DFT results

formula  symmetry  system  method  remark  result  measured
Cl3 H4 N1 Pb1  R3, no. 146  at 4 GPa  DFT-LDA  -  theoretical min. direct gap 2.536 eV  -
Bi1 Cd1 P1 Si1  I212121, no. 24  -1.2% uniaxial deformation along [010]  r²SCAN+D4  doubtful: the gap is so narrow that the bands may be crossed or inverted  theoretical min. direct gap 0.132 eV  -
hexagonal delafossite YCuO2  -  -1% biaxial strain parallel to (0001)  GW (G₀W₀@r²SCAN)  -  theoretical min. direct gap 3.740 eV  -
lead cadmium tin sulfide (PbCdSnS3)  P3m1, no. 156  -1.5% biaxial strain parallel to (0001)  HISS  -  theoretical min. direct gap 1.150 eV; energy difference ΔE with respect to the unstrained lattice 3.625 meV/atom; average in-plane normal stress (+ tensile, − compressive) -1.665 GPa  -
silver copper gallium fluoride (Ag2CuGaF6)  C2/m, no. 12  -  DFT-LDA  -  theoretical min. direct gap 1.169 eV  -
strontium lead telluride (Sr4PbTe5)  I4/mmm, no. 139  -  r²SCAN+SOC  -  theoretical min. direct gap 1.019 eV  -
NaTaN2  R-3m  at 10 GPa  SCAN  -  theoretical min. direct gap 2.213 eV  -
Cd3 Mg2 Se1 Te4  I-4m2, no. 119  at 2 GPa  hybrid DFT (HSE06)  -  theoretical min. direct gap 2.052 eV  -
HfSeH2  R-3m  -1% biaxial strain in the (0001) plane  HSE06+D3  -  theoretical min. direct gap 1.568 eV; energy difference ΔE with respect to the unstrained lattice 2.253 meV/atom; average in-plane normal stress (+ tensile, − compressive) -2.752 GPa  -
ZrTiGe2O8  Immm  at 10 GPa  DFT-LDA  -  theoretical min. direct gap 1.432 eV  -
Ag2 O6 P1 V1  C2/m, no. 12  at 6 GPa  DFT (r2SCAN)  -  theoretical min. direct gap 2.000 eV  -
Xe  P63/mmc, no. 194  at 3 GPa  HSE12s  -  theoretical min. direct gap 7.688 eV  Xe (solid, Fm-3m) at ambient pressure: band gap = 9.27 eV
Pb1 S1 Te3 Zn3  R3m, no. 160  -  hybrid DFT (HSE06)  -  theoretical min. direct gap 1.154 eV  -
Se2 Sn7 Te5  C2/m, no. 12  same cell size and shape as Pb7Se2Te5  hybrid DFT (HSE06)  -  theoretical min. direct gap 0.259 eV  -
C2 N4 Si1  Pn-3m, no. 224  at 3 GPa  hybrid DFT (HSE06)  -  theoretical min. direct gap 5.563 eV  -
Cu2 In2 S1 Te3  C2, no. 5  -  hybrid DFT (HSE06)  -  theoretical min. direct gap 1.017 eV; hole conductivity effective mass (directional harmonic mean) 0.247 m₀  -
FrBiBr6  R-3  +2.25% biaxial strain in the (11-20) plane, other dimensions held  hybrid DFT (HSE06)  -  theoretical min. direct gap 1.354 eV  -
1T-PtS2  P-3m1  -3% biaxial strain in the (10-10) plane  HISS  -  theoretical min. direct gap 2.043 eV  -
scandium sulfide (Sc2S3)  C2/m, no. 12  -  GAM  -  theoretical min. direct gap 1.567 eV  Sc2S3 (Fddd): band gap = 2.8 eV
strontium yttrium silver selenide (SrYAgSe3)  Cmcm, no. 63  -  hybrid DFT (HSE06)  -  theoretical min. direct gap 2.423 eV  -
Al1 As2 Ga1 In2 Sb2  Pm, no. 6  same cell size and shape as In2AlGaP2Sb2  r²SCAN+D4  -  theoretical min. direct gap 0.484 eV  -
strontium calcium zinc arsenide (SrCaZnAs2)  Cmc21, no. 36  +1.6% biaxial strain parallel to (100)  OFR2  -  theoretical min. direct gap 0.807 eV  -
O3 Te1  R-3c, no. 167  +1.6% uniaxial deformation along [0001]  hybrid DFT (HSE06)  -  theoretical min. direct gap 2.806 eV  -
Rb2NaLiZn2O4  Cm  -  PBE0-1/3+SOC  -  theoretical min. direct gap 4.810 eV  -